Simulation summary

At the DFT (PBEsol) level, C₃NbV₅ [P31m] shows an elastic modulus C33 of 438.0 GPa, an elastic modulus C44 of 42.39 GPa, an isotropic Poisson ratio (VRH) of 0.344, an aggregate compressional wave velocity VP of 7.302 km s⁻¹, a shear sound speed (polycrystalline) of 3.566 km s⁻¹ and a Debye temperature from elastic constants of 533.7 K.
According to rev-vdW-DF2, PtS₃SnTe [P3m1] has an elastic modulus C33 of 30.67 GPa, an elastic modulus C44 of 8.02 GPa and an isotropic Poisson ratio (VRH) of 0.308.
According to DFT (PBEsol), AuC₄CuK₂ [P4/mmm] has an elastic modulus C33 of 408.3 GPa, an elastic modulus C44 of 1.90 GPa and an isotropic Poisson ratio (VRH) of 0.289.
According to DFT (r2SCAN), ZnSnCl6 [P312] has an elastic modulus C33 of 81.44 GPa, an elastic modulus C44 of 17.03 GPa, an isotropic Poisson ratio (VRH) of 0.308, an aggregate compressional wave velocity VP of 4.303 km s⁻¹, a shear sound speed (polycrystalline) of 2.265 km s⁻¹ and a Debye temperature from elastic constants of 266.9 K.